alpha-gadolinium(III) sulfide, (0 0 1)-oriented surface, 15.1 Å thick layer by HSE06 hybrid DFT -> calculated energy band gap 1.57 eV; vs lab value: bulk Gd2S3 (phase not stated): band gap 2.55 eV
tetragonal Cu2BaO2 (space group I41/amd), point defect Hf_Cu, on 1 of 12 sublattice sites by HSE06 hybrid DFT -> calculated gap between the highest occupied and lowest unoccupied levels 0.000 eV
YPt3As (space group I4mm), Au substituting for Pt (8-fold site), 1 in 15 by HSE06 hybrid DFT -> substitutional energy 1.19 eV
trigonal mercury(II) bromide (HgBr2) (space group P-3m1), 2D form, 3 layers thick by mBEEF -> electron affinity χ 5.25 eV
monoclinic Si2CN4 (space group Pc), vanadium dopant on a Si site, on 1 of 8 sublattice sites by r²SCANh -> calculated largest energy gap near the Fermi level 1.866 eV, calculated gap between the highest occupied and lowest unoccupied levels 1.866 eV, total magnetic moment per cell 1 μ_B, maximum local spin moment 0.971 μ_B
MnCa2I6, point defect Te_I in a sheet, on 1 of 24 sublattice sites by r2SCAN meta-GGA -> unit-cell edge length a 7.628 Å, thickness t measured between outermost atomic centres 3.510 Å, ⟨d⟩ from the doped site to its 3 NNs 2.978 Å, per-atom area change ΔA/A0 0.065 %
monoclinic Cd2Ag4SiGeS8 (space group Pm) by DFT-LDA -> formation energy per atom -0.47 eV atom⁻¹
Mg14InSn (space group P4/mmm), Ag substituting for Mg (site 2 of 5), 1 in 28 by HSE06 hybrid DFT -> near-Fermi-level density of states (DOS, window half-width ≈ 0.4 eV) 0.337 states/eV per atom
monoclinic NbTaY2O8 (space group C2) by DFT (PBEsol) -> average volume per atom 12.1 Å³ per atom
Y2VO5 (space group C2/c), Nb substituting for V, 1 in 4 by r²SCAN+rVV10 -> total magnetic moment per cell 4 μ_B, maximum local spin moment 1.458 μ_B
zircon-type scandium orthoarsenate (space group I41/amd) by LDA+U -> electron band mass 0.54 m0
rhombohedral Sn3CdSe4 (space group R-3m), point defect Sn_Se⁰ (next to 6 Sn), 32-atom supercell, referenced to the pure elements by DFT-LDA (remark: doubtful: it includes the strain energy of another functional's geometry) -> energy of formation 1.77 eV
trigonal PtRuBaO6 (space group P312), (11-20)-oriented surface, 7.9 Å thick layer by r²SCAN+rVV10 -> electron affinity χ 5.28 eV
Fe5Co3 (space group I4/mmm), (100) surface, 4.0 Å film by PBEsol+DMFT -> largest long-lived d-shell local moment in the paramagnetic state 2.573 μ_B, maximum short-time (τ = 0) d-shell moment 2.782 μ_B
orthorhombic In5Ag (space group Cmmm) by MACE-MPA-0 (machine-learned potential) -> average volume per atom 25.3 Å³ per atom
orthorhombic vanadium(II) selenide (VSe) (space group Cmcm), point defect Mo_V, on 1 of 16 sublattice sites by r2SCAN meta-GGA -> total magnetic moment per cell 1 μ_B, maximum local spin moment 2.494 μ_B
Ca2BiF (space group P21/c), (100) surface, 8.8 Å film by r²SCAN+D3(BJ)-ATM -> electron affinity χ 1.92 eV
tetragonal Sn4NiIr (space group P4/mmm) by DFT (PBEsol) -> wavenumber of the lowest-lying optical phonon at the Brillouin zone centre (negative if imaginary) 81.25 cm⁻¹
Hf2GaAl3 (space group R-3m), Mn substituting for Hf, 1 in 8 by r2SCAN meta-GGA -> near-Fermi-level density of states (DOS, window half-width ≈ 0.4 eV) 0.330 states/eV per atom, degree of spin polarisation around EF 4.26 %, total magnetic moment per cell 2.927 μ_B, maximum local spin moment 3.865 μ_B
tetragonal W2S5O (space group I4/mmm) by r2SCAN meta-GGA -> formation energy per atom -0.37 eV atom⁻¹
orthorhombic Sc2Se2Te (space group Immm), (1 0 0)-oriented surface, 7.8 Å thick layer by HSE06 hybrid DFT -> ionisation energy 5.31 eV
Nb2WAlC2 (space group P63mc), Fe substituting for Al, 1 in 8 by r2SCAN meta-GGA -> near-Fermi-level density of states (DOS, window half-width ≈ 0.4 eV) 0.350 states/eV per atom, degree of spin polarisation around EF -6.16 %, total magnetic moment per cell 2.925 μ_B, maximum local spin moment 3.069 μ_B
monoclinic Zn3Pt (space group C2/m), point defect Pt_Zn⁰ (site 3 of 3), 32-atom host supercell, Pt-rich regime by HSE06 hybrid DFT (remark: doubtful: it includes the strain energy of another functional's geometry) -> energy of formation -1.35 eV
LiAg3Br4 (space group I-42m) by WC -> calculated largest energy gap near the Fermi level 1.609 eV, calculated gap between the highest occupied and lowest unoccupied levels 1.609 eV